First-principles data

Q: What does GGA-PBE give for LiSrCa3GaAs4 (Cm)?
A: The mixing enthalpy with respect to Cm LiCa₄GaAs₄ and Cm LiSr₄GaAs₄ is -5.098 meV atom⁻¹.